Computed values

intermetallic CsKIn3 (space group I4/mmm, No. 139) was studied in PET-OMat-S (machine-learned potential) (remark: doubtful: the cell and its end members may not have kept one structure), where its enthalpy of mixing ΔH_mix from the I4/mmm end members Cs2In3 and K2In3 equals 3.186 meV per atom.
CsK3In6 (space group I4mm) was studied in LDA (remark: doubtful: it includes the strain energy of another functional's geometry), where its enthalpy of mixing ΔH_mix from the I4/mmm end members Cs2In3 and K2In3 equals 7.624 meV per atom.